Computed values

BEEF-vdW run on SnGe5N8 (F-43m) finished: formation energy = 0.18 eV/atom
WC run on K3PbSe3 (C2/m) finished: formation energy = -0.93 eV/atom